{"compound": "Ru2Ti3", "space_group": "P4/mmm, no. 123", "method": "r²SCAN", "mean Bader basin volume (Ti) [Å³]": 11.4, "mean Bader basin volume (Ru) [Å³]": 20.2}
{"compound": "IrFeCuS4", "space_group": "Imma, no. 74", "method": "r²SCAN", "mean Bader basin volume (Cu) [Å³]": 13.8, "mean Bader basin volume (Fe) [Å³]": 9.3, "mean Bader basin volume (Ir) [Å³]": 15.2, "mean Bader basin volume (S) [Å³]": 19.3}
{"compound": "YRu2", "space_group": "P63/mmc", "method": "r²SCAN", "mean Bader basin volume (Y) [Å³]": 14.2, "mean Bader basin volume (Ru) [Å³]": 19.3}
{"compound": "SrFeP2O7", "space_group": "P21/c", "method": "r2SCAN+U", "mean Bader basin volume (Sr) [Å³]": 16.9, "mean Bader basin volume (Fe) [Å³]": 10.9, "mean Bader basin volume (P) [Å³]": 2.8, "mean Bader basin volume (O) [Å³]": 15.4}
{"compound": "AlCu2BSe4", "space_group": "I-4, no. 82", "method": "r²SCAN", "mean Bader basin volume (Cu) [Å³]": 14.9, "mean Bader basin volume (Al) [Å³]": 6.3, "mean Bader basin volume (B) [Å³]": 7.1, "mean Bader basin volume (Se) [Å³]": 27.6}
{"compound": "AuAgZr", "space_group": "P-6m2, no. 187", "method": "r²SCAN", "mean Bader basin volume (Zr) [Å³]": 15.1, "mean Bader basin volume (Ag) [Å³]": 18.6, "mean Bader basin volume (Au) [Å³]": 21.9}
{"compound": "Ti2VO6", "space_group": "P42/mnm", "method": "r2SCAN+U", "mean Bader basin volume (Ti) [Å³]": 6.8, "mean Bader basin volume (V) [Å³]": 6.9, "mean Bader basin volume (O) [Å³]": 12.0}
{"compound": "La2SeF4", "space_group": "R-3m", "method": "r²SCAN", "mean Bader basin volume (La) [Å³]": 18.2, "mean Bader basin volume (Se) [Å³]": 32.8, "mean Bader basin volume (F) [Å³]": 12.2}